Compound & Space group & System & Method & Remark & Result & experiment \\
\hline
AgSbS2 & Pnma, no. 62 & - & HSE06 hybrid DFT & - & calculated band gap 1.95 eV & AgSbS2 (phase not stated): band gap 1.73 eV \\
ZnWO4 & - & slab cut parallel to the (001) plane, ~8 Å thick ({101} of the parent tetragonal lattice), outermost O replaced by S & HSE06 hybrid DFT & - & calculated minimum direct band gap 2.133 eV & - \\
Co5GeSi4 & P4/m, no. 83 & - & r2SCAN meta-GGA & - & formation energy per atom -0.18 eV atom⁻¹ & - \\
MgLaPdAg & R3m & (11-20) surface, 7.0 Å film & PET-OMAD-S (machine-learned potential) & - & E_surf 0.84 J m⁻² & - \\
Mg4LaCu & P-62m, no. 189 & neutral antisite Mg on the La sublattice, vs. pure elements, 54 atoms/cell & DFT-LDA & doubtful: it includes the strain energy of another functional's geometry & E_form 1.21 eV & - \\
Zr10IrSb5 & C2 & neutral Ir-on-Zr antisite (15-fold site), 32-atom cell & r²SCAN+SOC & - & density of states within about 0.4 eV of the Fermi energy 0.707 states/eV per atom & - \\
Sc5RuPd4 & P4/mmm, no. 123 & neutral Pd vacancy (site 2 of 2), 40-atom supercell & OFR2 & - & density of states within about 0.4 eV of the Fermi energy 0.607 states/eV per atom & - \\
SrB2F8 & C2/m, no. 12 & Zn substituting for B, 1 out of 8 & r²SCAN+D3(BJ)-ATM & - & energy of substitution 6.46 eV & - \\